Simulation summary

Crystal & Space group & Method & Bulk modulus [GPa] \\
\hline
LiGd4H3Br8 & Pm & r2SCAN & 27 \\
Ni$_{2}$MoO$_{5}$ & I4$_{1}$/amd & r2SCAN & 130 \\
LiFeRh$_{2}$ & Fm$\bar{3}$m & r2SCAN & 168 \\
NbC$_{6}$ & P6/mmm & r2SCAN & 262 \\